Simulation summary

At the vdW-DF-cx level, the tetragonal ScPdAg(110) surface (I4mm, No. 107) (d_slab = 9.7 Å) (remark: doubtful) shows a DOS within ~0.2 eV of EF of 0.613 states/eV per atom. According to PBEsol, a C-for-N substitution (site 1 of 4) in hexagonal Ta3Nb5N8 (P-6m2, No. 187) (with 12.5% carbon) has a DOS within ~0.4 eV of EF of 0.241 states/eV per atom. According to HSEsol, the orthorhombic nickel metavanadate(010) surface (Amm2, No. 38) (d_slab = 8.0 Å) has a net magnetization of 0.22 μB per atom. According to HSE06, monoclinic LaO2 (C2/m, No. 12) has a theoretical direct band gap of 5.396 eV. At the BEEF-vdW level, Ti2C (Pnma) (remark: doubtful: it includes the strain energy of another functional's geometry) shows an enthalpy of formation of -0.65 eV/atom. At the r²SCAN level, monoclinic Ir2O2F3 (C2/c, No. 15) shows a closest atom–atom distance of 1.947 angstrom. According to HSE06, the trigonal Co2NiCu(11-20) surface (P3m1, No. 156) (d_slab = 6.2 Å) has a net magnetization of 1.23 μB per atom. According to r²SCAN, a Zn-for-Pt substitution (next to 4 Co and 8 Pt) in orthorhombic CoPt3 (Pmmm, No. 47) (with 8.33% zinc) has a DOS within ~0.4 eV of EF of 0.860 states/eV per atom, a DOS spin polarization near EF of -33.93 %, a net spin magnetization integrated over the cell of 11.78 μB and a largest on-site spin moment of 2.248 μB. At the PBEsol level, PrCo2B2 (I4/mmm) shows a net magnetization of 0.36 μB per atom. Experimentally, it has a saturation moment per atom of 0.6 μB. According to PBEsol, La4PdPt7Ag2Ga6 (I-42m) (remark: doubtful: the k-mesh, or the interpolation on it, may be too coarse) has a unit cell dimension a of 5.814 angstrom and a c lattice constant of 22.80 angstrom. At the MS-B86bl level, Te substituting for S (site 1 of 5) in Cs2Ba3Cu2Sb2S10 (P-1) (1 in 20) (remark: doubtful: it includes the strain energy of another functional's geometry) shows an energy of substitution of 0.53 eV. According to mBEEF, the orthorhombic rubidium triiodide(001) surface (Pnma, No. 62) (d_slab = 14.7 Å) has an EA of 4.17 eV. According to r2SCAN+rVV10, a neutral Co-on-Zn antisite (next to 8 Ti and 6 Zn) in Ti4CoZn3 (P4/mmm) (32-atom cell) has a largest on-site spin moment of 1.674 μB. According to PET-OMAD-S (machine-learned potential), tetragonal RbMgSb (P4/nmm, No. 129) has a volume of 33.0 Å³/atom. According to PBEsol, a neutral Fe vacancy in Ta3W2Fe (P4/mmm) (24-atom cell, from the pure elements) has a defect formation energy of 2.34 eV. At the PBEsol level, CaPdAl2Si (Fmm2) shows a bulk modulus B of 92 GPa. At the PET-OMat-S (machine-learned potential) level, monoclinic GeBiGaTe4 (C2/m, No. 12) (remark: doubtful: it includes the strain energy of another functional's geometry) shows an enthalpy of formation of -0.14 eV/atom. At the PBEsol level, MgPd5Ga2 (Fmmm) shows a volume of 14.6 Å³/atom. According to PBEsol, an Ir-for-Sb substitution in orthorhombic Y3SbO7 (Cmcm, No. 63) (sublattice concentration 1/4) has a net spin magnetization integrated over the cell of 2 μB and a largest on-site spin moment of 0.954 μB. At the LDA level, monoclinic PbGe2Br6 (C2/m, No. 12) (remark: doubtful: it includes the strain energy of another functional's geometry) shows an enthalpy of formation of -0.92 eV/atom. At the HSE06 level, As substituting for Si in Ba3Ge2Si2 (Immm) (1 in 10) (remark: doubtful: it includes the strain energy of another functional's geometry) shows an energy of substitution of -0.66 eV. According to MACE-MPA-0 (machine-learned potential), neutral interstitial Sr in tetragonal SrPd4Si2 (P4_2/mnm, No. 136) (28-site supercell, all Δμ = 0 relative to the elemental phases) (remark: doubtful: the cell, or its vacuum, may be too small for this result) has a defect formation energy of 3.04 eV. According to PBEsol, Cl substituting for O in Ba2CdPoO6 (Fm-3m) (1 in 24) (remark: doubtful) has an energy of substitution of 1.20 eV. At the r2SCAN+D3(BJ) level, an atomically thin sheet of monoclinic TaMnTe2 (P2_1/c, No. 14) (2 monolayers) shows an energy of cleavage of 0.49 J/m2.